MgMn2Rh2P4 (space group No. 14) / r²SCAN+rVV10 / formation energy: -0.65 eV per atom
Sn3VO5 (space group No. 14) / r²SCAN+U+rVV10 / formation energy: -1.82 eV per atom
AlGe2N3 (space group P-6m2) / r2SCAN meta-GGA / formation energy: -0.29 eV per atom
Mo5N4 (space group Pnma), no spin / r2SCAN meta-GGA / formation energy: -0.46 eV per atom
Mn3WO6 (space group No. 148) / r²SCAN+U / formation energy: -2.13 eV per atom
Sc3InSe4 (space group No. 12), without spin polarization / r²SCAN+rVV10 / formation energy: -1.72 eV per atom
HfTiN2 (space group R-3m) / r2SCAN meta-GGA / formation energy: -1.89 eV per atom
SrLa2ZnO5 (space group No. 130) / r2SCAN meta-GGA / formation energy: -3.05 eV per atom
Li4CoFeS4 (space group No. 6) / r2SCAN meta-GGA / formation energy: -1.08 eV per atom
TiGa2Sn2 (space group No. 3) / r2SCAN meta-GGA / formation energy: -0.19 eV per atom
FeSnSe3 (space group I-4m2) / r²SCAN+rVV10 / formation energy: -0.08 eV per atom
InVO3 (space group No. 99) / r²SCAN+U / formation energy: -1.94 eV per atom
SrHfSnS5 (space group P21/m) / r2SCAN meta-GGA / formation energy: -1.47 eV per atom
CuPt2ScO6 (space group No. 3) / r2SCAN meta-GGA / formation energy: -1.43 eV per atom
Ag2Zn2O5 (space group P1) / r2SCAN meta-GGA / formation energy: -0.74 eV per atom
Mn2GeWO6 (space group No. 2) / HSE06 hybrid DFT / formation energy: -1.82 eV per atom
Cu2NbO4F (space group No. 5) / r2SCAN meta-GGA / formation energy: -1.90 eV per atom
PtGaTaTe5 (space group P21/m) / r²SCAN+rVV10 / formation energy: -0.38 eV per atom
Li3Mo4O5N3 (space group No. 8) / r²SCANh / formation energy: -1.43 eV per atom
Hf2SiO6 (space group No. 15) / r2SCAN meta-GGA / formation energy: -3.41 eV per atom
GaTiO3 (space group C2/m) / r²SCAN+U / formation energy: -2.67 eV per atom
Sr2NbMoO6 (space group No. 127) / r2SCAN meta-GGA / formation energy: -2.90 eV per atom
ZnMnCrTe3 (space group P1) / r²SCAN+rVV10 / formation energy: -0.38 eV per atom
Pd2SnBi2 (space group No. 63) / r²SCAN+rVV10 / formation energy: -0.28 eV per atom
C26H26O2N10S14 (space group No. 2) / HSE06+D3 / formation energy: 0.03 eV per atom
ScZr8Co9Ni3Sn9 (space group No. 157) / r2SCAN meta-GGA / formation energy: -0.50 eV per atom
MnPd4 (space group No. 87) / r2SCAN meta-GGA / formation energy: -0.29 eV per atom
mackinawite (FeS) (space group P4/nmm) / r²SCAN+rVV10 / formation energy: -0.53 eV per atom; vs experiment: FeS (phase not stated): formation enthalpy = -102 kJ/mol (298 K)
ScGaTiO5 (space group No. 19), without spin polarization / r²SCAN+U / formation energy: -3.12 eV per atom
WRuIr2Pt (space group No. 11) / r2SCAN meta-GGA / formation energy: -0.20 eV per atom
Sn2VO4F (space group No. 14) / r²SCAN+rVV10 / formation energy: -2.20 eV per atom
KLaSi (space group No. 62) / r2SCAN meta-GGA / formation energy: -0.32 eV per atom